crystal	symmetry	case	method	electronic density of states near the Fermi level (within about 0.4 eV) [states/eV per atom]	spin polarization near EF [%]	total spin moment per cell [μB]	highest spin magnetic moment among all atomic sites [μB]
AlCu₃Pt₄	C2/m, no. 12	Co_Pt, site fraction 1/16	PBEsol	0.544	-20.48	1.602	1.498